Relaxed structures from a DFT study of these cases:
- an O vacancy with added H and F near the interface of amorphous HfO2 on amorphous SiO2
- an O vacancy near the interface of amorphous HfO2 on amorphous SiO2

They can include metastable forms and reference structures, such as a clean host or a free molecule. Learned potentials proposed many of the starting structures, and made any amorphous part.

A periodic cell (FHHf40O149Si35, charge +1, net moment 1 μB), relaxed in r2SCAN:
226
Lattice="11 0 0 0 11 0 0 0 24.3671" pbc="T T T"
O 7.042 3.716 0.084
Hf 8.035 7.374 0.117
Si 7.98 2.386 0.178
Hf 3.302 10.779 0.213
O 0.79 8.724 0.522
O 1.186 3.273 0.563
O 7.01 1.28 0.938
Hf 4.333 7.62 0.887
O 9.31 2.818 1.05
Hf 10.604 4.645 1.131
O 6.249 8.031 1.203
O 1.615 0.279 1.263
Hf 10.807 10.378 1.31
O 9.046 8.741 1.368
O 8.726 5.863 1.472
Hf 7.266 10.114 1.456
O 3.979 0.911 1.857
O 3.416 9.289 1.87
O 9.033 0.172 1.952
Hf 2.224 2.12 2.062
O 0.67 5.899 2.268
O 4.192 3.4 2.511
O 3.464 6.728 2.477
Hf 5.667 1.979 2.683
O 0.202 1.492 2.931
O 5.83 10.813 2.913
O 7.391 3.043 2.965
O 0.211 9.158 2.964
Hf 9.262 1.914 3.076
O 9.835 4.159 3.209
Hf 7.913 5 3.185
Hf 1.65 7.671 3.189
O 7.558 9.175 3.274
O 1.586 3.523 3.409
Hf 9.345 8.31 3.373
Hf 3.726 10.481 3.486
O 5.992 5.521 3.627
Hf 4.015 5.101 3.66
O 2.568 1.042 3.925
O 8.203 0.628 4.335
Hf 0.412 5.027 4.309
O 8.363 6.699 4.312
O 10.942 7.146 4.384
O 2.75 8.793 4.46
O 5.397 1.712 4.63
O 2.21 6.018 4.602
Hf 6.681 10.14 4.818
Hf 1.135 2.016 4.977
O 10.022 2.357 5.155
O 4.687 10.206 5.211
O 3.886 3.902 5.327
O 9.29 9.139 5.276
O 7.667 4.461 5.434
O 6.16 8.201 5.39
O 4.501 6.308 5.561
O 0.312 0.192 5.675
Hf 6.566 6.262 5.67
O 1.279 3.902 5.825
Hf 9.227 0.365 6.046
O 10.203 5.351 6.006
Hf 4.133 8.386 6.092
Hf 9.849 7.363 6.176
Hf 4.476 2.211 6.325
Hf 9.119 3.667 6.532
O 2.438 1.637 6.627
Hf 2.775 5.163 6.573
O 7.32 10.704 6.655
O 8.434 1.877 7.134
O 8.082 6.869 7.064
O 0.446 8.11 7.157
Hf 0.872 10.158 7.241
O 2.792 9.672 7.373
O 4.91 0.612 7.536
O 3.236 7.005 7.486
O 5.928 2.948 7.587
O 5.156 8.752 7.816
O 9.825 10.344 7.769
O 0.069 3.072 8.049
O 3.427 3.702 7.97
O 1.24 5.573 8.005
O 5.856 5.777 8.046
Hf 6.813 1.056 8.16
O 8.862 4.335 8.438
Hf 1.891 2.238 8.507
O 0.859 0.504 8.734
Hf 1.716 7.468 8.738
Hf 7.765 6.043 8.912
Hf 4.2 10.258 8.958
Hf 10.855 4.668 9.223
Hf 5.119 4.019 9.265
Hf 4.904 7.384 9.278
O 9.723 6.506 9.458
O 6.329 10.533 9.463
O 3.313 1.192 9.587
O 8.49 1.21 9.636
O 3.203 8.49 9.661
O 0.465 8.989 9.652
Hf 10.072 10.88 9.733
O 3.874 5.758 9.973
O 6.886 7.508 9.993
O 5.963 2.222 10.075
O 6.906 4.628 10.189
O 1.427 3.568 10.282
O 1.128 6.336 10.471
Hf 7.964 2.91 10.626
O 9.025 9.279 10.63
Hf 10.482 7.781 10.841
O 9.854 3.726 10.907
Hf 7.001 9.388 10.898
O 3.967 3.617 11.087
O 10.804 0.906 11.247
O 4.271 10.476 11.254
Hf 4.18 1.65 11.423
Hf 2.612 5.101 11.465
O 4.781 7.97 11.669
Hf 0.321 2.665 11.819
F 8.91 6.564 12.053
H 4.527 7.147 12.174
O 7.268 10.804 12.229
O 2.361 1.695 12.442
Si 4.116 9.331 12.368
O 7.834 2.369 12.462
O 0.236 7.783 12.627
O 1.141 4.397 12.883
O 5.407 1.538 12.952
O 3.616 6.03 13.021
O 7.225 8.127 13.035
O 2.685 9.056 13.021
Si 6.965 1.135 13.088
Si 8.306 7.01 13.501
O 5.161 9.683 13.573
O 0.395 2.356 13.884
Si 1.75 1.446 13.957
O 7.671 5.723 14.174
Si 0.041 7.419 14.183
O 1.282 10.928 14.161
O 9.626 4.056 14.272
Si 6.191 8.661 14.255
Si 0.279 4.3 14.393
O 9.433 7.671 14.404
Si 1.992 9.515 14.432
Si 4.349 6.035 14.478
O 7.425 0.9 14.62
O 0.389 5.941 14.608
O 5.41 7.293 14.595
O 5.043 4.577 14.664
O 2.824 1.906 15.037
O 0.916 8.479 15.011
Si 8.419 4.653 15.18
O 7.173 9.369 15.32
O 3.164 9.655 15.509
O 7.218 3.741 15.796
O 3.451 6.272 15.817
Si 7.793 10.848 15.766
O 0.733 3.889 15.901
Si 5.605 3.86 16.024
O 9.373 10.961 16.148
O 4.977 2.397 16.331
O 9.137 5.404 16.408
Si 3.433 1.96 16.543
O 0.426 1.444 16.92
Si 3.419 10.002 17.057
O 7.105 0.219 17.169
Si 0.957 2.979 17.204
O 3.174 0.57 17.304
O 5.061 4.777 17.264
Si 4.151 6.132 17.291
O 4.976 9.821 17.296
Si 10.084 0.674 17.438
O 2.566 3.009 17.417
O 5.221 7.301 17.606
Si 8.94 5.712 17.977
O 2.547 9.027 17.979
Si 6.224 10.309 18.148
O 9.213 1.838 18.19
O 7.583 6.504 18.163
O 3.014 6.38 18.417
O 10.183 6.592 18.493
O 0.213 3.477 18.559
O 6.969 8.963 18.643
O 10.365 10.56 18.581
Si 6.424 7.443 18.675
O 8.753 4.346 18.803
Si 9.717 3.098 19.088
Si 2.629 7.835 19.076
O 5.878 0.199 19.439
O 1.196 7.699 19.741
Si 10.665 7.263 19.876
Si 9.848 10.211 20.085
O 5.958 7.013 20.168
O 3.708 8.319 20.197
O 9.824 8.605 20.235
O 8.361 10.779 20.357
Si 6.935 0.487 20.624
O 9.628 2.808 20.689
O 7.129 2.074 20.762
O 10.487 6.177 21.074
Si 4.749 7.499 21.136
O 10.857 10.911 21.147
Si 8.288 2.815 21.611
O 3.909 6.255 21.725
O 7.766 4.296 21.981
O 6.272 10.932 21.978
O 5.404 8.452 22.292
Si 0.403 0.342 22.597
O 0.966 1.88 22.578
Si 10.667 6.589 22.635
O 1.039 7.514 22.59
O 5.179 4.209 22.701
O 2.565 4.12 22.784
Si 3.856 5.129 22.9
O 1.712 10.297 22.92
O 8.47 2.018 23.03
Si 6.119 9.725 23.004
Si 6.675 4.63 23.143
O 9.423 7.459 23.124
Si 1.943 2.805 23.501
O 6.776 6.167 23.537
Si 1.591 8.693 23.51
O 10.781 5.347 23.68
O 10.42 0.037 23.812
O 3.183 8.64 23.834
O 7.506 9.367 23.767
O 3.079 1.803 24.088
O 3.917 5.924 24.3
O 5.261 10.275 24.288

A periodic cell (FHHf40O149Si35, charge -2), relaxed in r2SCAN:
226
Lattice="11 0 0 0 11 0 0 0 24.3671" pbc="T T T"
O 7.029 3.693 0.07
Si 7.979 2.372 0.208
Hf 8.057 7.349 0.234
Hf 3.346 10.803 0.202
O 1.238 3.278 0.556
O 0.848 8.775 0.64
O 6.997 1.27 0.93
Hf 4.334 7.639 0.901
O 9.305 2.799 1.074
O 1.673 0.32 1.235
Hf 10.579 4.611 1.199
O 6.254 8.012 1.226
O 8.718 5.804 1.511
O 9.039 8.713 1.464
Hf 7.281 10.099 1.51
Hf 10.843 10.473 1.466
O 4.015 0.939 1.833
O 3.513 9.345 1.831
O 8.992 0.173 1.984
Hf 2.26 2.146 2.074
O 0.645 5.884 2.285
O 3.423 6.751 2.444
O 4.137 3.406 2.499
Hf 5.66 1.996 2.7
O 0.14 1.345 2.867
O 5.854 10.832 2.929
O 7.387 3.031 2.983
Hf 9.234 1.911 3.14
O 0.197 9.179 3.05
O 9.822 4.126 3.234
Hf 1.59 7.647 3.23
Hf 7.893 5.009 3.308
O 7.531 9.145 3.325
O 1.472 3.458 3.389
Hf 9.34 8.308 3.525
Hf 3.751 10.498 3.474
O 5.974 5.514 3.582
Hf 4.025 5.144 3.656
O 2.546 1.036 3.884
O 8.188 0.607 4.365
Hf 0.385 5.008 4.357
O 8.368 6.685 4.365
O 10.933 7.114 4.43
O 2.772 8.814 4.391
O 5.354 1.738 4.617
O 2.193 6.001 4.567
Hf 6.683 10.096 4.88
Hf 1.14 1.994 4.999
O 10.024 2.355 5.164
O 4.697 10.226 5.197
O 3.928 3.924 5.286
O 6.136 8.178 5.45
O 9.275 9.111 5.383
O 7.648 4.464 5.477
O 4.452 6.352 5.502
O 0.307 0.186 5.663
O 1.321 3.899 5.808
Hf 6.531 6.225 5.878
O 10.189 5.306 6.03
Hf 9.232 0.344 6.074
Hf 4.102 8.422 6.073
Hf 4.494 2.258 6.355
Hf 9.885 7.285 6.399
O 2.461 1.688 6.579
Hf 9.111 3.643 6.648
Hf 2.826 5.188 6.565
O 7.318 10.672 6.699
O 0.681 8.125 6.925
O 8.021 6.888 7.121
O 8.419 1.843 7.154
Hf 0.872 10.127 7.234
O 2.825 9.846 7.272
O 4.93 0.628 7.523
O 3.206 7.066 7.454
O 5.996 2.932 7.572
O 9.824 10.347 7.749
O 5.057 8.843 7.801
O 3.494 3.691 7.894
O 5.705 5.758 7.892
O 10.989 3.108 8.001
O 1.375 5.463 7.999
Hf 6.812 0.989 8.24
Hf 1.843 2.343 8.457
O 8.844 4.375 8.493
O 10.159 6.777 8.526
O 0.913 0.57 8.65
Hf 1.61 7.426 8.707
Hf 4.062 10.369 8.9
Hf 8.044 6.257 9.129
Hf 4.79 7.366 9.15
Hf 5.199 4.083 9.184
Hf 10.828 4.756 9.24
O 0.418 9.012 9.436
O 3.335 1.317 9.457
O 6.719 7.688 9.495
O 6.186 10.445 9.532
O 8.491 1.224 9.64
O 3.13 8.535 9.585
Hf 10.14 10.935 9.705
O 3.786 5.784 9.892
O 6.003 2.249 10.019
O 6.916 4.741 10.177
O 1.436 3.581 10.261
H 9.498 5.85 10.434
O 1.048 6.278 10.417
Hf 7.988 2.978 10.571
Hf 10.249 7.71 10.591
O 9.168 9.49 10.691
Hf 7.162 9.162 10.845
O 9.889 3.59 10.861
O 4.046 3.674 10.974
O 0.01 0.85 11.169
O 5.116 8.289 11.231
O 3.92 10.596 11.186
Hf 4.23 1.697 11.309
Hf 2.6 5.072 11.359
Hf 0.333 2.607 11.853
Si 4.176 9.286 12.092
O 7.234 10.697 12.15
O 2.44 1.958 12.332
O 7.855 2.3 12.378
F 8.845 6.139 12.517
O 10.933 7.771 12.452
O 5.425 1.512 12.859
O 2.861 8.687 12.862
Si 6.973 1.052 12.958
O 0.926 4.36 12.972
O 3.429 5.818 13.03
O 7.21 8.049 13.041
O 5.106 9.687 13.404
Si 8.271 7.008 13.707
Si 1.893 1.459 13.803
O 0.356 1.895 13.757
Si 10.939 7.614 14.032
O 2.102 10.893 13.955
Si 6.058 8.625 14.122
Si 2.296 9.345 14.241
O 9.544 4.155 14.343
Si 0.161 4.581 14.408
Si 4.259 5.965 14.39
O 5.248 7.27 14.425
O 7.419 0.837 14.517
O 9.384 7.851 14.493
O 0.321 6.173 14.637
O 5.058 4.562 14.666
O 7.601 5.926 14.679
O 0.906 8.699 14.713
O 2.782 2.212 14.906
O 6.948 9.332 15.29
Si 8.374 4.66 15.357
O 3.3 9.21 15.515
Si 7.593 10.803 15.713
O 0.675 3.912 15.8
O 3.408 6.198 15.778
O 7.177 3.689 15.893
Si 5.554 3.845 16.039
O 9.126 10.86 16.288
Si 3.313 1.969 16.4
O 4.873 2.403 16.365
O 9.222 5.193 16.618
O 2.982 0.458 16.849
O 0.186 1.465 16.815
O 6.755 0.268 17.013
Si 3.286 9.888 16.977
Si 0.805 2.963 17.092
Si 4.153 6.155 17.221
O 5.024 4.776 17.282
O 2.4 2.872 17.396
O 5.264 7.316 17.44
Si 9.918 0.67 17.455
O 4.703 9.827 17.677
O 2.32 9.035 17.956
Si 8.928 5.681 18.114
O 7.61 6.557 18.138
O 9.054 1.832 18.237
Si 6.103 10.367 18.161
O 3.057 6.454 18.378
O 0.07 3.479 18.458
O 6.958 9.033 18.515
O 10.175 6.559 18.609
Si 6.416 7.506 18.56
O 10.358 10.636 18.632
O 8.659 4.363 19.004
Si 9.63 3.083 19.114
Si 2.589 7.869 19.059
O 5.931 0.264 19.475
O 1.223 7.612 19.822
O 5.915 7.095 20.047
Si 10.677 7.252 19.97
Si 9.875 10.237 20.135
O 3.678 8.384 20.161
O 9.876 8.629 20.265
O 8.376 10.764 20.4
Si 6.975 0.507 20.67
O 9.666 2.764 20.715
O 7.169 2.092 20.806
Si 4.74 7.553 21.076
O 10.473 6.189 21.172
O 10.855 10.925 21.221
Si 8.337 2.82 21.659
O 3.93 6.285 21.666
O 7.825 4.306 22.012
O 6.311 10.944 22.012
O 5.436 8.479 22.225
O 0.97 1.889 22.607
O 5.216 4.257 22.648
Si 0.403 0.351 22.682
Si 10.657 6.593 22.739
O 1.022 7.524 22.694
O 2.597 4.135 22.752
Si 3.881 5.162 22.859
Si 6.162 9.708 23.017
O 1.706 10.298 22.958
O 8.507 2.011 23.062
Si 6.705 4.646 23.154
O 9.425 7.477 23.209
Si 1.985 2.817 23.498
O 6.812 6.176 23.555
Si 1.59 8.712 23.601
O 10.765 5.325 23.735
O 3.197 8.644 23.826
O 7.529 9.34 23.793
O 10.441 0.049 23.908
O 3.148 1.809 24.002
O 3.938 5.954 24.253
O 5.285 10.252 24.275

A periodic cell (FHHf40O149Si35, charge -1, net moment 1 μB), relaxed in r2SCAN:
226
Lattice="11 0 0 0 11 0 0 0 24.3671" pbc="T T T"
O 7.037 3.684 0.081
Si 7.996 2.365 0.2
Hf 8.07 7.35 0.21
Hf 3.341 10.78 0.204
O 1.244 3.269 0.552
O 0.821 8.757 0.59
O 7.022 1.248 0.921
Hf 4.351 7.63 0.906
O 9.322 2.794 1.071
O 1.672 0.289 1.248
Hf 10.615 4.606 1.175
O 6.272 8.008 1.256
O 8.743 5.771 1.449
Hf 10.848 10.429 1.428
O 9.047 8.694 1.472
Hf 7.291 10.079 1.515
O 4.014 0.911 1.837
O 3.476 9.307 1.854
O 9.02 0.156 1.991
Hf 2.262 2.125 2.062
O 0.648 5.894 2.295
O 4.162 3.383 2.493
O 3.447 6.729 2.456
Hf 5.668 1.967 2.689
O 0.177 1.386 2.875
O 5.851 10.812 2.925
O 7.398 3.002 2.957
O 0.225 9.155 3.035
Hf 9.259 1.895 3.122
O 9.835 4.127 3.226
Hf 7.907 4.971 3.192
Hf 1.631 7.639 3.24
O 1.515 3.48 3.378
O 7.574 9.18 3.353
Hf 9.365 8.304 3.531
Hf 3.744 10.475 3.484
Hf 4.029 5.103 3.649
O 5.985 5.498 3.556
O 2.569 1.036 3.893
Hf 0.394 5.018 4.347
O 8.325 6.666 4.268
O 8.207 0.609 4.381
O 2.788 8.786 4.436
O 10.956 7.117 4.468
O 5.398 1.716 4.625
O 2.224 5.994 4.579
Hf 6.678 10.145 4.871
Hf 1.149 2.013 4.972
O 10.03 2.348 5.152
O 4.692 10.223 5.208
O 3.909 3.887 5.277
O 7.65 4.435 5.409
O 6.149 8.209 5.405
O 9.318 9.081 5.405
O 4.527 6.295 5.545
O 0.309 0.191 5.61
Hf 6.6 6.262 5.683
O 1.315 3.898 5.802
O 10.182 5.304 6.021
Hf 9.241 0.324 6.09
Hf 4.15 8.395 6.106
Hf 4.494 2.234 6.345
Hf 9.934 7.292 6.435
O 2.449 1.644 6.583
Hf 9.086 3.627 6.558
Hf 2.827 5.174 6.567
O 7.341 10.645 6.72
O 8.013 6.875 7.038
O 0.701 8.161 7.022
O 8.429 1.829 7.162
Hf 0.943 10.175 7.157
O 2.883 9.81 7.252
O 4.94 0.599 7.506
O 3.224 7.042 7.451
O 5.994 2.918 7.571
O 9.911 10.311 7.744
O 3.501 3.684 7.895
O 5.121 8.791 7.858
O 0.027 3.049 7.983
O 1.368 5.468 7.992
O 5.832 5.79 8.09
Hf 6.811 1 8.224
O 8.857 4.315 8.427
Hf 1.85 2.289 8.463
O 10.098 6.734 8.518
O 0.971 0.465 8.699
Hf 1.656 7.407 8.747
Hf 4.03 10.365 8.899
Hf 7.971 6.137 8.985
Hf 5.206 4.058 9.208
Hf 10.828 4.691 9.19
Hf 4.897 7.366 9.248
O 3.375 1.312 9.455
O 3.156 8.529 9.589
O 0.38 8.89 9.622
O 6.083 10.487 9.583
O 8.458 1.067 9.656
Hf 10.146 10.717 9.738
O 6.863 7.632 9.791
O 3.767 5.821 9.925
O 6.003 2.211 10.023
O 1.443 3.533 10.239
O 6.968 4.632 10.172
H 9.439 5.733 10.368
O 1.01 6.216 10.42
Hf 8.005 2.878 10.573
Hf 10.243 7.531 10.649
O 8.99 9.232 10.611
O 9.897 3.519 10.805
Hf 6.997 9.363 10.942
O 4.045 3.668 10.982
O 10.905 0.779 11.167
O 3.852 10.608 11.22
Hf 4.229 1.692 11.322
O 5.079 8.341 11.275
Hf 2.585 5.048 11.374
Hf 0.333 2.542 11.816
Si 4.106 9.312 12.139
O 7.296 10.826 12.226
O 2.416 1.919 12.318
F 8.789 6.448 12.323
O 7.85 2.394 12.438
O 0.008 7.788 12.467
O 5.414 1.564 12.886
O 0.912 4.338 12.922
O 2.834 8.68 12.926
Si 6.969 1.167 13.046
O 3.403 5.844 13.022
O 7.174 8.187 13.077
O 5.077 9.756 13.409
O 0.335 1.89 13.734
Si 8.247 7.125 13.668
Si 1.873 1.454 13.807
Si 10.959 7.617 14.046
O 2.055 10.888 13.985
Si 6.008 8.699 14.17
O 9.528 4.189 14.272
Si 2.275 9.351 14.305
Si 0.149 4.57 14.364
Si 4.232 6.009 14.384
O 5.221 7.322 14.418
O 7.603 5.945 14.523
O 9.395 7.884 14.471
O 7.372 0.933 14.604
O 5.04 4.613 14.647
O 0.321 6.159 14.608
O 0.902 8.682 14.788
O 2.776 2.221 14.883
Si 8.362 4.712 15.283
O 6.891 9.411 15.336
O 3.31 9.245 15.551
O 7.166 3.759 15.846
O 0.637 3.89 15.756
O 3.384 6.241 15.77
Si 7.562 10.868 15.775
Si 5.543 3.897 16.019
O 4.872 2.45 16.335
O 9.11 10.885 16.294
Si 3.315 2.007 16.384
O 9.192 5.284 16.538
O 0.194 1.463 16.825
O 2.995 0.502 16.856
Si 3.286 9.934 17.013
O 6.755 0.322 17.094
Si 0.794 2.975 17.071
Si 4.134 6.198 17.213
O 5.011 4.822 17.263
O 2.393 2.919 17.362
O 5.245 7.361 17.428
Si 9.918 0.679 17.465
O 4.699 9.866 17.715
O 2.309 9.086 17.982
Si 8.907 5.714 18.059
O 7.586 6.584 18.106
O 9.058 1.844 18.239
Si 6.095 10.395 18.218
O 0.059 3.513 18.425
O 3.04 6.492 18.37
O 6.952 9.054 18.535
O 10.153 6.579 18.58
Si 6.4 7.531 18.552
O 10.337 10.63 18.634
O 8.639 4.382 18.926
Si 9.622 3.117 19.088
Si 2.569 7.899 19.066
O 5.905 0.26 19.549
O 1.194 7.638 19.806
Si 10.653 7.258 19.949
O 5.894 7.103 20.033
Si 9.858 10.235 20.138
O 3.653 8.393 20.182
O 9.843 8.626 20.268
O 8.369 10.779 20.427
Si 6.973 0.527 20.716
O 9.663 2.823 20.693
O 7.173 2.114 20.819
O 10.467 6.182 21.146
Si 4.733 7.561 21.075
O 10.859 10.919 21.211
Si 8.347 2.849 21.654
O 3.94 6.289 21.681
O 7.83 4.33 22.027
O 6.327 10.983 22.078
O 5.443 8.496 22.213
O 0.985 1.883 22.595
Si 0.414 0.347 22.665
O 5.22 4.251 22.662
Si 10.677 6.58 22.71
O 1.042 7.511 22.657
O 2.609 4.126 22.756
Si 3.888 5.161 22.866
O 1.718 10.293 22.946
Si 6.164 9.709 23.03
O 8.534 2.031 23.052
Si 6.705 4.646 23.168
O 9.444 7.457 23.2
Si 1.994 2.809 23.491
O 6.794 6.176 23.581
Si 1.597 8.699 23.569
O 10.805 5.317 23.715
O 3.199 8.635 23.833
O 7.535 9.328 23.799
O 10.45 0.052 23.895
O 3.141 1.794 24.027
O 3.938 5.949 24.264
O 5.284 10.21 24.309

A periodic cell (FHHf40O149Si35, charge +2), relaxed in r2SCAN:
226
Lattice="11 0 0 0 11 0 0 0 24.3671" pbc="T T T"
O 7.033 3.697 0.102
Hf 8.026 7.366 0.102
Si 7.979 2.372 0.182
Hf 3.279 10.761 0.218
O 0.782 8.686 0.506
O 1.173 3.27 0.567
Hf 4.33 7.606 0.881
O 7.017 1.26 0.951
O 9.308 2.805 1.06
Hf 10.601 4.642 1.121
O 6.243 8.028 1.215
O 1.586 0.261 1.283
Hf 10.789 10.327 1.273
O 9.037 8.725 1.371
O 8.721 5.848 1.458
Hf 7.258 10.094 1.459
O 3.966 0.889 1.862
O 3.381 9.262 1.881
O 9.047 0.151 1.971
Hf 2.217 2.113 2.054
O 0.661 5.898 2.273
O 4.201 3.378 2.501
O 3.46 6.71 2.477
Hf 5.668 1.958 2.672
O 5.816 10.791 2.914
O 0.211 1.546 2.969
O 7.388 3.026 2.972
O 0.208 9.137 2.958
Hf 9.258 1.901 3.073
O 9.828 4.153 3.215
Hf 7.906 4.985 3.153
Hf 1.65 7.66 3.178
O 7.556 9.169 3.288
O 1.628 3.545 3.412
Hf 9.343 8.303 3.378
Hf 3.709 10.47 3.48
Hf 3.999 5.074 3.64
O 5.982 5.501 3.614
O 2.566 1.037 3.932
Hf 0.405 5.022 4.305
O 8.348 6.679 4.304
O 8.182 0.619 4.352
O 10.935 7.132 4.391
O 2.736 8.781 4.48
O 5.404 1.686 4.63
O 2.206 6.009 4.61
Hf 6.669 10.14 4.817
Hf 1.121 2.015 4.96
O 9.99 2.345 5.178
O 4.669 10.204 5.217
O 3.904 3.886 5.335
O 9.289 9.12 5.291
O 7.633 4.44 5.439
O 6.151 8.2 5.396
O 4.495 6.306 5.542
Hf 6.562 6.243 5.635
O 0.278 0.197 5.654
O 1.28 3.89 5.831
O 10.187 5.323 6.005
Hf 9.195 0.377 6.063
Hf 4.14 8.378 6.063
Hf 9.843 7.339 6.173
Hf 4.473 2.184 6.308
Hf 9.082 3.65 6.525
O 2.439 1.617 6.62
Hf 2.776 5.152 6.552
O 7.3 10.678 6.685
O 8.076 6.839 7.066
O 8.394 1.861 7.186
O 0.435 8.097 7.164
Hf 0.824 10.15 7.202
O 2.737 9.63 7.425
O 3.287 6.981 7.504
O 4.885 0.562 7.562
O 5.917 2.868 7.603
O 5.12 8.788 7.816
O 9.821 10.337 7.779
O 0.054 3.07 8.046
O 3.422 3.7 7.964
O 1.242 5.606 8.001
O 5.858 5.745 8.01
Hf 6.787 0.977 8.214
O 8.864 4.334 8.433
Hf 1.872 2.258 8.479
O 0.876 0.489 8.709
Hf 1.744 7.496 8.72
Hf 7.791 6.03 8.915
Hf 4.055 10.326 8.948
Hf 4.906 7.304 9.128
Hf 10.859 4.67 9.211
Hf 5.118 3.971 9.261
O 9.714 6.497 9.503
O 3.304 1.234 9.567
O 6.152 10.373 9.58
O 8.438 1.1 9.673
O 3.293 8.468 9.68
O 0.498 8.993 9.673
Hf 10.119 10.856 9.743
O 6.825 7.531 9.917
O 3.907 5.757 9.956
O 5.963 2.181 10.08
O 6.907 4.6 10.163
O 1.423 3.594 10.27
O 1.168 6.374 10.466
Hf 7.975 2.879 10.607
O 9.08 9.257 10.672
O 9.846 3.725 10.885
Hf 10.556 7.75 10.877
Hf 7.107 9.353 10.982
O 3.975 3.627 11.077
O 10.815 0.939 11.219
O 4.084 10.533 11.282
Hf 4.164 1.663 11.447
Hf 2.639 5.126 11.476
O 4.955 8.163 11.601
Hf 0.326 2.695 11.823
F 8.926 6.612 12.071
H 4.881 7.298 12.057
O 7.272 10.831 12.227
O 2.353 1.752 12.442
Si 4.122 9.391 12.399
O 7.834 2.387 12.452
O 0.268 7.791 12.667
O 1.141 4.421 12.885
O 5.409 1.557 12.953
O 3.636 6.061 12.984
O 7.253 8.177 13.039
Si 6.967 1.164 13.098
O 2.744 8.964 13.078
Si 8.329 7.05 13.528
O 5.183 9.759 13.584
O 0.379 2.349 13.873
Si 1.738 1.447 13.951
O 1.311 10.906 14.075
O 9.626 4.095 14.245
O 7.674 5.767 14.182
Si 0.061 7.44 14.229
Si 6.196 8.715 14.267
Si 0.276 4.327 14.4
Si 4.352 6.074 14.448
O 9.453 7.707 14.431
Si 2.017 9.512 14.448
O 5.412 7.341 14.544
O 7.431 0.921 14.621
O 5.05 4.619 14.633
O 0.405 5.959 14.639
O 2.804 1.883 15.045
O 0.933 8.501 15.054
Si 8.42 4.673 15.172
O 7.193 9.396 15.327
O 3.169 9.716 15.527
O 7.212 3.758 15.764
O 3.461 6.319 15.787
Si 7.807 10.879 15.779
O 0.714 3.88 15.896
Si 5.6 3.89 15.995
O 9.386 10.989 16.144
O 4.971 2.426 16.29
O 9.142 5.402 16.406
Si 3.436 1.98 16.542
O 0.444 1.444 16.936
Si 3.433 10.04 17.081
O 7.117 0.242 17.179
Si 0.959 2.988 17.21
O 5.052 4.803 17.233
O 3.205 0.607 17.34
Si 4.151 6.163 17.268
O 4.992 9.839 17.291
Si 10.096 0.682 17.449
O 2.57 3.042 17.401
O 5.227 7.323 17.59
Si 8.938 5.713 17.976
O 2.556 9.061 17.994
O 9.226 1.843 18.201
O 7.578 6.501 18.151
Si 6.237 10.319 18.152
O 3.01 6.407 18.39
O 10.179 6.598 18.482
O 0.219 3.489 18.564
O 6.986 8.969 18.631
O 10.356 10.55 18.577
Si 6.428 7.452 18.665
O 8.754 4.349 18.805
Si 9.724 3.107 19.098
Si 2.626 7.851 19.072
O 5.882 0.196 19.449
O 1.19 7.706 19.73
Si 10.662 7.263 19.867
Si 9.844 10.204 20.082
O 5.958 7.024 20.157
O 3.699 8.314 20.207
O 9.817 8.598 20.238
O 8.363 10.778 20.37
Si 6.936 0.485 20.635
O 9.631 2.817 20.699
O 7.13 2.072 20.773
O 10.482 6.169 21.06
Si 4.749 7.492 21.133
O 10.866 10.903 21.135
Si 8.29 2.814 21.618
O 3.92 6.239 21.724
O 7.765 4.291 22.003
O 6.267 10.93 21.989
O 5.401 8.44 22.298
Si 0.399 0.331 22.587
O 0.959 1.869 22.584
Si 10.663 6.576 22.62
O 1.037 7.499 22.571
O 5.172 4.188 22.717
O 2.56 4.108 22.787
Si 3.853 5.116 22.898
O 1.706 10.286 22.927
O 8.473 2.011 23.038
Si 6.105 9.719 23.007
O 9.42 7.444 23.12
Si 6.665 4.612 23.158
Si 1.931 2.799 23.504
Si 1.589 8.672 23.496
O 6.757 6.15 23.56
O 10.781 5.339 23.673
O 10.406 0.015 23.794
O 3.177 8.627 23.835
O 7.493 9.36 23.776
O 3.054 1.794 24.119
O 3.907 5.914 24.3
O 5.241 10.262 24.294
